Calculated properties

When rhombohedral Fe8Mo3W in R3m is calculated with r2SCAN, the mean W Bader volume is 16.8 Å³, the mean Mo Bader volume is 15.5 Å³ and the mean Fe Bader volume is 11.5 Å³.
When tetragonal As4CuNi3Sr2 in P-4m2 is calculated with r2SCAN, the mean Sr Bader volume is 17.1 Å³, the mean Ni Bader volume is 14.0 Å³, the mean Cu Bader volume is 14.0 Å³ and the mean As Bader volume is 21.2 Å³.
When cubic AgCl6Cs2Lu in Fm-3m is calculated with r2SCAN+rVV10, the mean Cs Bader volume is 37.6 Å³, the mean Ag Bader volume is 18.5 Å³, the mean Lu Bader volume is 13.0 Å³ and the mean Cl Bader volume is 30.9 Å³.
We ran r2SCAN on rhombohedral F9Ga2In3 in R-3c and found that its mean In Bader volume is 28.3 Å³, its mean Ga Bader volume is 6.7 Å³ and its mean F Bader volume is 14.7 Å³.